DFT results

Q: What does HSE06 give for O_i near the a-HfO2/a-In3GaZn2O8 interface (1.8 Å into the amorphous In3GaZn2O8 from interface 1, bonded to 1 Hf + 1 In + 1 O at charge +2, bonded to 2 Hf + 1 Zn at charge -2) (remark: one site in one model; the glass itself may hold the carrier; its depth differs with its charge; this method missed its lab check; includes rebonding)?
A: The ε_vert(+1→0) − E_VBM(a-In3GaZn2O8) is 2.40 eV, the structural relaxation energy after vertical charging, q = +1 to q = 0 is 2.14 eV and the ΔQ between the relaxed geometries of charge states +1 and 0 is 18.2 amu^½ Å.